| formula | symmetry | theory | remark | enthalpy of formation [eV/atom] |
|---|---|---|---|---|
| Ti2Se3 | R-3c | DFT (LDA) | doubtful: it includes the strain energy of another functional's geometry | -1.16 |
| Zn7S6Se | R3m | PBEsol+D3(BJ) | doubtful: it includes the strain energy of another functional's geometry | -0.86 |
| Zn2MoWS8 | P2 | r2SCAN+rVV10 | - | -0.54 |
| Rb2NaInF6 | I4/m | SevenNet-l3i5 (machine-learned potential) | - | -2.80 |
| CaMgAu2Al | I-4m2 | DFT (PBEsol) | - | -0.62 |
| SrMgAu2Ga2 | P-3m1 | PET-OMAD-S (machine-learned potential) | - | -0.61 |
| La2CoCuC | P4/mmm | DFT (PBEsol) | - | -0.17 |
| Y6Pd2LiZn3 | I4mm | MACE-MPA-0 (machine-learned potential) | - | -0.48 |
| SrMgAsO4F | C2/c | DFT (r2SCAN) | - | -2.74 |
| InGaB2P4 | Amm2 | hybrid DFT (HSE06) | - | -0.10 |
| ZrVAs2 | P63mc | DFT (PBEsol) | not the ground state | -0.77 |
| Cs3RbAg2Bi2 | Pm | r2SCAN+rVV10 | doubtful: it includes the strain energy of another functional's geometry | -0.41 |